First-principles data

Compound; Space group; System; Theory; Remark; γ_surf [J m⁻²]
beryllium aluminum oxide Be15Al4O21; #157; (11-21) surface plane; r2SCAN; may be polar; 1.81